{"formula": "substitutional hydrogen on an oxygen site (H_O) in amorphous InGaZnO4", "case": "per-site values, averaged", "xc": "r²SCAN", "remark": "a learned potential made the glass; not checked against measurements; leaves out levels buried in the valence band, so may be too shallow; some of its traps are shallow in r2SCAN, and may ionise in a larger cell", "E_KS − E_CBM for the filled defect level, q = -1 [eV]": -0.18}